We ran r²SCAN on Ti30W7N39 (titanium tungsten nitride) (P-31m, no. 162) and found that its net magnetic moment μ is 0.00 Bohr magnetons per atom.